DFT results

PET-OMAD-S (machine-learned potential) predicts that Al3Ga3As5N [P31m] has a G_VRH of 41.68 GPa, a Young's modulus E in the Hill approximation of 106.1 GPa, a highest phonon frequency at q = 0 for the cell used in the calculation of 571.5 1/cm, a mixing enthalpy with respect to P3m1 GaAlN2 and P3m1 GaAlAs2 of 47.11 meV/atom, a Hill-averaged Poisson ratio of 0.273 and an isotropic aggregate VP of 5.346 km/s. PBEsol predicts that a B1 barium monosulfide(110) slab (thickness t = 9.1 Å) has a surface energy γ of 0.7 J/m^2. optB88-vdW gives a sheet of HfZr2TaS8 [P2] (2 layers) a DOS within ~0.2 eV of EF of 0.337 states/eV per atom. PBE gives the neutral Ba vacancy (V(Ba)) (site 4 of 4) in Cu2Ba4O3S3 [P1] (36-atom supercell) an average displacement of first-nearest-neighbor atoms away from the defect site of 0.305 Å and a maximum change in position of a host atom of 0.592 Å. PBE+rVV10L predicts that a neutral Ti vacancy in rock-salt TiN [Fm-3m] (32-atom cell) (remark: doubtful: the k-mesh, or the interpolation on it, may be too coarse) has a DOS within ~0.4 eV of EF of 0.400 states/eV per atom. PBEsol gives Al2Cu3Pt5 [C2/m] a formation energy from the elements of -0.4 eV/atom. rev-vdW-DF2 gives an ultrathin sheet of tetragonal iron monotelluride (2L) an average nearest-neighbor distance of 2.559 Å, a thickness between the outermost atoms of 10.25 Å and a mean spacing of neighbouring layers of 6.554 Å. PBEsol gives AlLuLa2O6 [C2/m] a mean high-frequency relative permittivity of 4.838 and a long-wavelength refractive index n∞ averaged over polarisation directions of 2.200. PBE0@PBE predicts that Ga2Zn3GeO8 [Cm] has a calculated band gap Eg of 3.4 eV. r2SCAN gives Mo [Im-3m] a DOS within ~0.4 eV of EF of 0.602 states/eV per atom. PET-OMat-S (machine-learned potential) gives a neutral Te vacancy in a sheet of MoTe2 (36-atom cell, Mo-rich) an energy of formation of 2.3 eV. PBE gives a Mg2Sb3(11-20) slab [P-3m1] (thickness t = 9.6 Å) an electron work function of 4.1 eV. PBEsol gives an Au4V(110) slab [I4/m] (thickness t = 9.2 Å) an electron work function of 4.9 eV. PET-MAD-S 1.6 (machine-learned potential) predicts that a Sr atom occupying a Ba lattice site (Sr(Ba)) in AlBaSi [P-6m2] (1-in-8 replacement) has a substitution energy of 0.1 eV. PBEsol gives Ta2InScO8 [Cm] (remark: doubtful: the cell and its end members may not have kept one structure) a mixing enthalpy with respect to Cmc21 ScTaO4 and Cmc21 InTaO4 of 12.38 meV/atom. WC gives Al2In3P3As2 [R3m] a calculated lowest direct bandgap of 0.533 eV. PBEsol predicts that a Fe3Co(110) slab [P4/mmm] (thickness t = 5.9 Å) has a magnetic moment of 2.4 μB per atom. PBEsol gives a CuRuTiHf(110) slab [P4mm] (thickness t = 4.4 Å) an average nearest-neighbor distance of 2.490 Å, a slab thickness between the outermost nuclei of 2.312 Å and a shortest nearest-neighbor distance of 2.421 Å. PBE+D3(BJ) gives an ultrathin sheet of GaIn3Te2Se2 [Cm] (1 ML) a calculated lowest direct bandgap of 1.285 eV. SevenNet-0 (machine-learned potential) predicts that LuYO3 [P3m1] has a cell volume per atom of 13 Å3/atom. LDA gives Zn2SSe [R3m] (remark: doubtful: it includes the strain energy of another functional's geometry) a formation energy from the elements of -0.8 eV/atom. PBE0@PBE predicts that an ultrathin sheet of SnSeO4 has an electron affinity of 3.5 eV. PBE0@PBE gives the (0001) surface of β-Si3N4 [P63/m] (7.3 Å film) an electron affinity of 3.0 eV. Measurements on Si3N4 (amorphous) find an electron affinity of 2.1 eV. PBEsol gives Zr4Co4BiSb3 [P-43m] a ρ of 8.800 g/cm3, an average nearest-neighbor distance of 2.610 Å, a lattice parameter along the a axis of 6.052 Å, an average bond length from Bi to its 4 closest atoms of 2.653 Å and an average bond length from Sb to its 4 closest atoms of 2.610 Å. PET-MAD-S 1.6 (machine-learned potential) gives SnTiSe4 [P2/m] (remark: doubtful: it includes the strain energy of another functional's geometry) a formation energy from the elements of -0.8 eV/atom. vdW-DF-C09 gives NbTa2Si6 [C222] (remark: doubtful: it includes the strain energy of another functional's geometry) a formation energy from the elements of -0.6 eV/atom. PBEsol predicts that a neutral Si-on-Ti antisite (site 1 of 2) in La2Ti2SiO9 [C2/m] (28-atom cell, from the pure elements) has an energy of formation of 1.1 eV. PBE predicts that a Ni3Pd2(001) slab [C2/m] (thickness t = 16.4 Å) has a magnetic moment of 0.6 μB per atom. r2SCAN predicts that the neutral Zr vacancy (V(Zr)) in NbZrF6 [Fm-3m] (32-atom supercell) has a DOS within ~0.4 eV of EF of 0.441 states/eV per atom. PBEsol predicts that an InScLa2O6(010) slab [P2_1/c] (thickness t = 8.8 Å) has a surface energy γ of 1.1 J/m^2. PET-OMat-S (machine-learned potential) gives Cu3Pd2 [R-3m] a lowest q = 0 optical phonon frequency ν_opt (minus sign if imaginary) of 59.84 1/cm. PBEsol gives an InAlO3(11-20) slab [R3c] (thickness t = 10.3 Å) an average nearest-neighbor distance of 1.913 Å, a slab thickness between the outermost nuclei of 9.548 Å and a shortest nearest-neighbor distance of 1.809 Å.